Calculated properties

[HSE06] Si, complex of Zn on a lattice site and Ga on a lattice site, charge 0, spin 1/2, about Cs symmetry, nucleus: Si with 4 Si at 2.36 to 2.37 Å, 3.82 Å from the atom with the most spin, mean of 2 alike (remark: probably depends on the cell's size; the isotropic part lacks core polarization): eigenvalue of A(²⁹Si) closest to zero = -2.41 MHz, median-magnitude eigenvalue of A(²⁹Si) = -2.57 MHz, ²⁹Si principal hyperfine coupling constant of largest magnitude = -11.5 MHz